DFT results

Q: What does DFT-r2SCAN give for an iron interstitial in argutite (germanium(IV) oxide)?
A: The net atomic charge of Fe from Bader analysis, defect charge state +3 is 1.54 e.